Q: What does DFT-HSE06 give for CuAuS4 (P2/c)?
A: The theoretical density is 5.602 g/cc, the mean distance to the closest neighbouring atom is 2.151 Å, the unit-cell edge length a is 7.626 Å, the b lattice parameter is 4.315 Å, the cell length c is 8.354 Å and the cell angle beta (conventional cell) is 123.0 °.

Q: What does r2SCAN+SOC give for a neutral Mo vacancy (site 3 of 3) in WMo3N2 (P-4m2) (24-atom cell)?
A: The density of states within about 0.4 eV of the Fermi energy is 0.528 states/eV per atom.

Task: estimate the DFT-HSE06 result for the (11-20) surface of Eu2H3Br (P-3m1) (7.9 Å film).
Answer: ionization energy 2.85 eV

Task: estimate the DFT-r2SCAN result for Ta2NbZrSiGe (Imm2).
Answer: theoretical density 10.14 g/cc, mean distance to the closest neighbouring atom 2.706 Å, unit-cell edge length a 5.360 Å, b lattice parameter 5.362 Å, cell length c 14.73 Å and mean interatomic distance between germanium and its 9 nearest neighbouring atoms 2.754 Å

Q: What does DFT (LDA) give for Zn on the Cu site (Zn_Cu) in Cu2PtC6N8H6 (P-3m1) (1-in-6 replacement)?
A: The net spin magnetization integrated over the cell is 0.986 μ_B and the maximum spin magnetic moment on a single atom is 0.124 μ_B.

Task: estimate the r2SCAN+rVV10 result for Pt on the Pd site (Pt_Pd) in ZnPdCoSc (F-43m) (1-in-8 replacement).
Answer: density of states within about 0.4 eV of the Fermi energy 0.452 states/eV per atom

Q: What does DFT-PBEsol give for a neutral Cu-on-Al antisite in TiCuAl (P-6m2) (36-atom cell)?
A: The density of states within about 0.4 eV of the Fermi energy is 0.810 states/eV per atom.

Q: What does HISS give for ZnPt3La4 (Pmm2)?
A: The density of states within about 0.4 eV of the Fermi energy is 0.620 states/eV per atom.

Task: estimate the DFT-PBEsol result for the AlCr4V(101) surface (P4/mmm) (thickness t = 5.5 Å).
Answer: WF 4.12 eV

Task: estimate the r2SCAN-L result for Cu on the Au site (Cu_Au) (site 1 of 2) in Ag2Au (P-62m) (1-in-9 replacement).
Answer: density of states within about 0.4 eV of the Fermi energy 0.268 states/eV per atom

Q: What does HSEsol give for the (001) surface of La2PtPd2 (Immm) (12.1 Å film) (remark: doubtful: it includes the strain energy of another functional's geometry)?
A: The γ_surf is 1.53 J m⁻².

Q: What does PET-OMat-S (machine-learned potential) give for La4PdAg3 (P4/mmm)?
A: The formation energy from the elements is -0.38 eV per atom.

Task: estimate the DFT-PBEsol result for the beryllium hydride(110) surface (I-42d) (thickness t = 5.6 Å).
Answer: γ_surf 1.02 J m⁻²

Task: estimate the DFT-PBEsol result for the NiMnGe(001) surface (Pnma) (thickness t = 7.0 Å).
Answer: net magnetization 1.06 μB/atom

Task: estimate the WC result for Ag on the Cu site (Ag_Cu) (next to 8 Cu) in Cu4Pd3 (R-3) (1-in-16 replacement) (remark: doubtful).
Answer: density of states within about 0.4 eV of the Fermi energy 0.588 states/eV per atom

Q: What does DFT-PBEsol give for the neutral Ni self-interstitial (Ni_i) in NiKFr2F6 (I4/mmm) (cell size N_atoms = 30)?
A: The largest displacement of a host atom is 0.484 Å.

Q: What does OFR2 give for CaS2O6 (R3)?
A: The CBM effective mass is 0.94 m_0.

Q: What does DFT-HSE06 give for the (11-20) surface of Co (P6/mmm) (9.7 Å film)?
A: The calculated energy gap is 0.00 eV.
As measured, bulk Co (P63/mmc) has a band gap of 0 eV (a metal, no gap).

Q: What does rev-vdW-DF2 give for In2Al2Ga2Te5Se (Cm)?
A: The formation energy from the elements is -0.36 eV per atom.

Task: estimate the DFT-r2SCAN result for the (100) surface of YSc2N3 (P21/m) (16.9 Å film).
Answer: γ_surf 3.03 J m⁻²

Q: What does DFT-HSE06 give for the Zr4Hf2Sc(10-11) surface (R-3m) (thickness t = 8.2 Å)?
A: The calculated energy gap is 0.00 eV.

Q: What does vdW-DF-cx give for Ag substituting for Pd (site 1 of 3) in Pd2Au3Cu (C2/m) (1 in 12) (remark: doubtful: it includes the strain energy of another functional's geometry)?
A: The substitutional energy is -0.06 eV.

Task: estimate the r2SCAN+D3(BJ)-ATM result for InCu2Lu2 (P4/mbm).
Answer: calculated energy gap 0.00 eV

Q: What does DFT-HSE06 give for MnYGe (Pnma)?
A: The density of states within about 0.4 eV of the Fermi energy is 0.514 states/eV per atom and the maximum spin magnetic moment on a single atom is 4.243 μ_B.